Calculated properties

Task: estimate the DFT-r2SCAN result for monoclinic K3CrRh2Se6 [C2/m].
Answer: ΔE_f -0.94 eV/atom

Q: What does DFT-r2SCAN give for orthorhombic Li5(PO4)F2 [Amm2]?
A: The ΔE_f is -2.74 eV/atom.

Task: estimate the r2SCAN+U result for Fr2UBr6 [Fm-3m].
Answer: ΔE_f -1.89 eV/atom

Task: estimate the DFT-r2SCAN result for monoclinic Ca3MgZn3 [P21/m].
Answer: ΔE_f -0.20 eV/atom

Task: estimate the r2SCAN+rVV10 result for trigonal RbAgTcCl6 [P-31c].
Answer: ΔE_f -1.26 eV/atom

Task: estimate the DFT-r2SCAN result for hexagonal KGdO2 [P63/mmc].
Answer: ΔE_f -2.91 eV/atom

Task: estimate the DFT-r2SCAN result for tetragonal Sc2MgPd3 [P4/mmm].
Answer: ΔE_f -0.86 eV/atom

Q: What does r2SCAN+U+rVV10 give for triclinic Cs2FeBr4 [P-1]?
A: The ΔE_f is -1.56 eV/atom.